When an O atom (bonded to 1 Ga and 2 Zn; 2.73 Å from the defect) at an O vacancy (charge +2; the missing O was bonded to 2 Ga and 1 Zn; nearest metals Ga at 2.1 Å, Ga at 2.7 Å, Zn at 2.7 Å, Ga at 3.4 Å and Zn at 3.9 Å) in amorphous InGaZnO₄ generated with a cooling rate of 270 K/ps is calculated with r2SCAN meta-GGA (remark: such values missed their lab check; a learned potential made the glass), the ¹⁷O quadrupolar coupling constant C_Q is 3.42 MHz and the EFG asymmetry parameter η is 0.55.